formula  symmetry  case  functional  net p spin on the atom (in its PAW sphere) [electrons]
alpha-quartz SiO2  P3221  Sn on Si's site next to interstitial H, charge 0, spin 1/2, about C1 symmetry, nucleus: O with 1 Si at 1.59 Å and 1 Sn at 1.94 Å, 1.94 Å from the atom with the most spin  hybrid DFT (HSE06)  0.088